Simulation summary

Crystal & Space group & Method & Remark & Result & lab value \\
\hline
cubic Li(100)/tetragonal MnGa(001) stack & - & r2SCAN+rVV10 & - & separation work 2.38 J/m2; shortest nearest-neighbour distance across the interface 2.66 Å; ΔΦ (Li relative to MnGa) -1.75 eV & - \\
Ag(001)/β-gallia-type Al2O3(100) stack & - & r2SCAN+rVV10 & this method failed a lab check: a work of adhesion's change between two substrates & ideal work of separation (W_sep) 0.540 J/m2; W_adh (upper limit 2 × metal surface energy) 0.537 J/m2; equilibrium contact angle 126 degrees & Ag on Al2O3: work of adhesion = 0.325 J/m² (liquid metal, sessile drop) \\
Fm-3m NiSi2(111) on Fm-3m CoSi2(111) & - & r2SCAN+rVV10 & - & separation work 3.54 J/m2; shortest nearest-neighbour distance across the interface 2.23 Å; ΔΦ (NiSi2 relative to CoSi2) -0.648 eV & - \\
hexagonal Nd(0001) on a tetragonal CaO2(001) substrate & - & r2SCAN+rVV10 with HSE06 band edges & this method failed a lab check: a barrier's change between two metals on one substrate; 4f levels left out & ΦBn 1.40 eV; ΦBp 3.71 eV & - \\
cubic Nb(110)/orthorhombic YScO3(001) stack & - & r2SCAN+rVV10 & this method failed a lab check: work of separation & separation work 2.25 J/m2 & - \\
YOI/Mo0.5W0.5Te2 van der Waals heterostructure & - & r2SCAN+rVV10 with HSE06 band edges & - & conduction band lineup (YOI measured from Mo0.5W0.5Te2) 1.19 eV & - \\
BaTiO3/PbSnO3 on BaTiO3(001) & - & a dielectric-dependent hybrid + SOC & - & valence band lineup (BaTiO3 measured from PbSnO3) -0.212 eV; calculated band gap of BaTiO3 3.19 eV; calculated band gap of PbSnO3 3.18 eV & - \\
cubic ZnSe(100)/tetragonal ThOTe(001), fit 2 & - & r2SCAN+rVV10 with HSE06 band edges & - & valence band lineup (ZnSe measured from ThOTe) -0.160 eV; conduction band lineup (ZnSe measured from ThOTe) 1.64 eV & - \\
tetragonal Gd2BiO2(001)/orthorhombic OsSb2(010) stack & - & r2SCAN+rVV10 & - & shortest nearest-neighbour distance across the interface 2.94 Å; dipole-induced potential shift at the interface -0.749 eV & - \\
P63/mmc Er(0001) on Fddd RuAl2(001) & - & r2SCAN+rVV10 & this method failed a lab check: work of separation & separation work 3.31 J/m2 & - \\
UMn6Ge6(011) slab & Immm & r2SCAN & - & work function 4.5 eV & - \\
cubic Fe(110)/cubic AlP(110) stack & - & r2SCAN+rVV10 & this method failed a lab check: work of separation & separation work 2.91 J/m2 & - \\